First-principles data

Compound; Symmetry; Case; Method; Remark; Result
layered perovskite MoSr₂O₄; -; +2% uniaxial strain along [001]; DFT-PBEsol; -; "average DOS within approximately ±0.2 eV of the Fermi level 0.318 states/eV per atom; elastic strain energy 3.262 meV/atom; applied uniaxial stress (σ > 0 for tension) 3.945 GPa"
hexagonal CaZnGe (calcium zinc germanide); P6₃/mmc; -; DFT-r2SCAN; -; "average DOS within approximately ±0.2 eV of the Fermi level 0.191 states/eV per atom; G_VRH 45.50 GPa; isotropic Young's modulus in the Voigt–Reuss–Hill (VRH) scheme 107.6 GPa; elastic modulus C11 157.7 GPa; elastic modulus C12 31.51 GPa; elastic modulus C13 25.88 GPa"
tetragonal intermetallic MgScZr; I4mm; -; DFT (LDA); -; "average DOS within approximately ±0.2 eV of the Fermi level 0.737 states/eV per atom; average v_F 3.125 10⁵ m/s"
tetragonal intermetallic Co₂Pd₂Pt; I4mm; on the lattice of Co2Pd2Ni; DFT-HSE06; -; "average DOS within approximately ±0.2 eV of the Fermi level 0.389 states/eV per atom; spin polarization near the Fermi level -39.51 %; highest spin magnetic moment among all atomic sites 2.201 Bohr magnetons"
orthorhombic intermetallic Na₂CdPb; Cmcm; -; DFT-r2SCAN; -; average DOS within approximately ±0.2 eV of the Fermi level 0.238 states/eV per atom
MoSn₃Se₈ (molybdenum tin selenide); -; freestanding sheet; PBEsol+SOC; not the ground state; "average DOS within approximately ±0.2 eV of the Fermi level 0.368 states/eV per atom; highest spin magnetic moment among all atomic sites 0.610 Bohr magnetons; maximum absolute local orbital moment 0.013 Bohr magnetons"
AgPbSBr; P4/nmm; -; rVV10; -; average DOS within approximately ±0.2 eV of the Fermi level 0.184 states/eV per atom
cubic intermetallic BaYAg₄; F-43m; -; DFT (LDA); -; average DOS within approximately ±0.2 eV of the Fermi level 0.782 states/eV per atom
trigonal CaMn₂P₂ (calcium manganese phosphide); P-3m1; -; DFT-r2SCAN; -; "average DOS within approximately ±0.2 eV of the Fermi level 0.622 states/eV per atom; spin polarization near the Fermi level -16.91 %; highest spin magnetic moment among all atomic sites 2.971 Bohr magnetons"
orthorhombic ordered Mg₀.₂₅Cd₀.₇₅O; Pmmm; +1.5% biaxial strain in the (001) plane; TPSS; -; average DOS within approximately ±0.2 eV of the Fermi level 0.089 states/eV per atom
HfTi5Sn4; P4/m; -; DFT-PBEsol; -; average DOS within approximately ±0.2 eV of the Fermi level 0.895 states/eV per atom
tetragonal intermetallic Zr₂CrAg; P4/mmm; +2% biaxial strain in the (001) plane, other dimensions held; vdW-DF-cx; -; "average DOS within approximately ±0.2 eV of the Fermi level 1.086 states/eV per atom; average v_F 2.866 10⁵ m/s"